Calculated properties

formula; case; method; remark; average defect-induced change in the initial-state O 1s binding energy of the same atoms [eV]
underdense amorphous InGaZnO₄ of density 4.75 g/cm³; "18 non-hydroxyl O atoms (those within 4 Å of the defect) at an O vacancy holding two H (charge +2; as one H on metal and a hydroxyl; the missing O was bonded to 1 In and 3 Zn; nearest metals Zn at 1.9 Å, In at 1.9 Å, Zn at 2.0 Å, Zn at 3.1 Å and Zn at 3.2 Å)"; r2SCAN; "not checked against measurements; a learned potential made the glass; without the cell's charged background, about 0.2 eV higher per unit of positive charge"; 0.19